LDA predicts that Rh5Fe (space group P4/mmm) (remark: not the ground state) has a density of states within about 0.2 eV of the Fermi energy of 1.321 states/eV per atom, a spin polarisation near the Fermi level of 5.37 % and a maximum site-projected spin moment of 2.098 μ_B. r²SCAN predicts that FePdAl2 (space group P4/mmm) has a density of states within about 0.2 eV of the Fermi energy of 0.223 states/eV per atom, an average Fermi velocity of 5.994 10⁵ m/s, a VRH shear modulus G of 108.5 GPa, a Young's modulus (Voigt–Reuss–Hill average) of 272.2 GPa, a c11 of 306.1 GPa and a c12 of 131.2 GPa. r²SCAN predicts that SrCaIrGaO6 (space group Cm) (+1% uniaxial strain along [001]) (remark: doubtful: two programs disagree under PBEsol) has a density of states within about 0.2 eV of the Fermi energy of 0.350 states/eV per atom and a spin polarisation near the Fermi level of -97.59 %. HSEsol predicts that C15 Laves phase TaV2 has a density of states within about 0.2 eV of the Fermi energy of 1.230 states/eV per atom. PBEsol+SOC gives U3Si (space group I4/mmm) (started as Fmmm) a density of states within about 0.2 eV of the Fermi energy of 2.150 states/eV per atom. r²SCAN predicts that LiAg3 (space group Pm-3m) (fixed PtAg3 cell) has a density of states within about 0.2 eV of the Fermi energy of 0.277 states/eV per atom, an average Fermi velocity of 10.16 10⁵ m/s, a VRH shear modulus G of 25.50 GPa, a Young's modulus (Voigt–Reuss–Hill average) of 68.57 GPa, a c11 of 92.53 GPa and a c12 of 64.09 GPa. r²SCAN predicts that Ir2PtNi (space group Pmm2) has a density of states within about 0.2 eV of the Fermi energy of 1.127 states/eV per atom, an average Fermi velocity of 3.336 10⁵ m/s and a total energy with respect to the I-4m2 structure of -2.55 meV atom⁻¹. r2SCAN+SOC gives TaCo (space group Pm-3m) (remark: not the ground state) a density of states within about 0.2 eV of the Fermi energy of 0.301 states/eV per atom, a maximum site-projected spin moment of 1.669 μ_B and a largest single-atom μ_orb (magnitude) of 0.096 μ_B. GGA-PBEsol predicts that ScCr2Si2 (space group I4/mmm) (fixed SmCr2Si2 cell) has a density of states within about 0.2 eV of the Fermi energy of 0.967 states/eV per atom and a maximum site-projected spin moment of 0.627 μ_B. GGA-PBEsol gives MnP-type VS (-2.4% biaxial strain in (010), no Poisson relaxation) a density of states within about 0.2 eV of the Fermi energy of 0.831 states/eV per atom, an E_strained − E_unstrained of 21.86 meV atom⁻¹ and a mean in-plane stress (negative in compression) of -11.72 GPa. GGA-PBEsol gives Mn3Ga5 (space group Pmmm) a density of states within about 0.2 eV of the Fermi energy of 0.425 states/eV per atom, a spin polarisation near the Fermi level of -21.11 % and a maximum site-projected spin moment of 2.561 μ_B. LDA gives Sr2PtAl (space group R3m) (+2.4% biaxial strain in the (0001) plane, other dimensions held) a density of states within about 0.2 eV of the Fermi energy of 0.835 states/eV per atom and an average Fermi velocity of 4.217 10⁵ m/s. GGA-PBEsol predicts that BaMnP (space group P4/nmm) has a density of states within about 0.2 eV of the Fermi energy of 0.671 states/eV per atom, a spin polarisation near the Fermi level of -25.26 %, a maximum site-projected spin moment of 1.554 μ_B, a MCA energy (positive for easy-axis anisotropy) of 0.111 meV atom⁻¹, a magnetocrystalline anisotropy energy per unit volume (positive values favor an easy axis) of 0.736 MJ/m³ and a m_L (most magnetic element) of 0.024 μ_B. GGA-PBEsol gives C49 TiSi2 (space group Cmcm) a density of states within about 0.2 eV of the Fermi energy of 0.264 states/eV per atom. r²SCAN gives Ru2CoSn (space group F-43m) a density of states within about 0.2 eV of the Fermi energy of 0.492 states/eV per atom, an average Fermi velocity of 4.758 10⁵ m/s, a spin polarisation near the Fermi level of -5.04 % and a maximum site-projected spin moment of 1.987 μ_B. r2SCAN+rVV10 predicts that Pb6IrO (space group P-31m) has a density of states within about 0.2 eV of the Fermi energy of 0.570 states/eV per atom. HSE gives Fe5Cd (space group Cmmm) (fixed Fe5Zn cell) a density of states within about 0.2 eV of the Fermi energy of 0.392 states/eV per atom, a spin polarisation near the Fermi level of -40.21 % and a maximum site-projected spin moment of 3.054 μ_B. AM05 predicts that Pt3Ni3Ge4 (space group Cm) has a density of states within about 0.2 eV of the Fermi energy of 0.436 states/eV per atom. r²SCAN predicts that LaYFe2CGe2 (space group Cm) (+1% uniaxial deformation along [100], cell otherwise fixed) has a density of states within about 0.2 eV of the Fermi energy of 0.505 states/eV per atom, an E_strained − E_unstrained of 1.160 meV atom⁻¹ and a σ (uniaxial, tension positive) of 2.253 GPa. LDA predicts that Mn8O (space group Fm-3m) (remark: doubtful: the cell isn't fully relaxed) has a density of states within about 0.2 eV of the Fermi energy of 0.991 states/eV per atom, a spin polarisation near the Fermi level of 28.65 % and a maximum site-projected spin moment of 1.125 μ_B. rev-vdW-DF2 gives PtTaF6 (space group C2/m) (-2.4% isotropic strain within the (100) plane) a density of states within about 0.2 eV of the Fermi energy of 0.502 states/eV per atom, an E_strained − E_unstrained of 2.390 meV atom⁻¹ and a mean in-plane stress (negative in compression) of -0.899 GPa. GGA-PBEsol predicts that Pd3AuZn (space group C2/c) has a density of states within about 0.2 eV of the Fermi energy of 0.468 states/eV per atom. AM05 gives Hf3Ni4 (space group I4/mmm) a density of states within about 0.2 eV of the Fermi energy of 0.937 states/eV per atom. EV93 predicts that Ta5Cr2 (space group R-3m) has a density of states within about 0.2 eV of the Fermi energy of 1.046 states/eV per atom.